Simulation summary

Calculations on a (110) slab of Fe₂CoPd in P4/mmm, No. 123 (3.8 Å thick film) with DFT (PBEsol) yield an electronic DOS in a window of about ±0.2 eV centered on the Fermi energy of 0.923 states/eV per atom and a largest atomic spin magnetic moment of 2.886 μ_B.
Calculations on a nanosheet of HfSnSe₃Te in Cm, No. 8 (2L) with PBE+D3(BJ) yield an electronic DOS in a window of about ±0.2 eV centered on the Fermi energy of 0.215 states/eV per atom.
With PW91, we obtain for the (100) surface of CaAgCoAs2 in I-4m2 (4.1 Å film) an electronic DOS in a window of about ±0.2 eV centered on the Fermi energy of 0.616 states/eV per atom.
With DFT (r2SCAN), we obtain for FeSi-type AuBe an electronic DOS in a window of about ±0.2 eV centered on the Fermi energy of 0.259 states/eV per atom.
Calculations on bcc gold with DFT (PBE) yield an electronic DOS in a window of about ±0.2 eV centered on the Fermi energy of 0.294 states/eV per atom and a Fermi-surface average of v_F of 13.67 10⁵ m/s.
Calculations on FeB-type MnB in Pnma with revPBE yield an electronic DOS in a window of about ±0.2 eV centered on the Fermi energy of 0.491 states/eV per atom, a degree of spin polarisation around E_F of 28.85 % and a largest atomic spin magnetic moment of 1.911 μ_B.
With DFT (LDA), we obtain for a (101) slab of L10 PdPt in P4/mmm, No. 123 (9.0 Å thick film) (remark: doubtful) an electronic DOS in a window of about ±0.2 eV centered on the Fermi energy of 1.976 states/eV per atom.
With PW91, we obtain for a (110)-oriented film of tantalum(IV) carbide (TaC) (thickness of about 8 Å, with substitution of the outermost Ta by Ti) an electronic DOS in a window of about ±0.2 eV centered on the Fermi energy of 0.359 states/eV per atom.
With DFT (PBEsol), we obtain for the (100) surface of NbReGe4 in C2/m (16.5 Å film) an electronic DOS in a window of about ±0.2 eV centered on the Fermi energy of 0.571 states/eV per atom.
Calculations on the (010) surface of TiSi in Cmmm (8.3 Å film) with DFT (PBEsol) yield an electronic DOS in a window of about ±0.2 eV centered on the Fermi energy of 0.851 states/eV per atom.
With PW91, we obtain for a (100) slab of LaNi₂Ge₂ in I4/mmm, No. 139 (6.2 Å thick film) (remark: doubtful) an electronic DOS in a window of about ±0.2 eV centered on the Fermi energy of 0.711 states/eV per atom.
Calculations on a (112̄0)-oriented film of AlCu (thickness of about 10 Å, with substitution of the outermost Al by Ga) with LDA+SOC yield an electronic DOS in a window of about ±0.2 eV centered on the Fermi energy of 0.300 states/eV per atom.
With LDA+SOC, we obtain for TiSbSe2Te2 in Pm an electronic DOS in a window of about ±0.2 eV centered on the Fermi energy of 0.386 states/eV per atom.
With r2SCAN+rVV10, we obtain for a (100) slab of CoNiGeSi in P2₁, No. 4 (13.7 Å thick film) an electronic DOS in a window of about ±0.2 eV centered on the Fermi energy of 0.520 states/eV per atom.
With DFT (PBE), we obtain for the (10-10) surface of Pd5Ni in P-3m1 (9.6 Å film) an electronic DOS in a window of about ±0.2 eV centered on the Fermi energy of 1.769 states/eV per atom, a degree of spin polarisation around E_F of -46.99 % and a largest atomic spin magnetic moment of 0.962 μ_B.
With PW91, we obtain for a (110) slab of FePtGa₂ in P4/mmm, No. 123 (6.3 Å thick film) (remark: doubtful) an electronic DOS in a window of about ±0.2 eV centered on the Fermi energy of 1.015 states/eV per atom.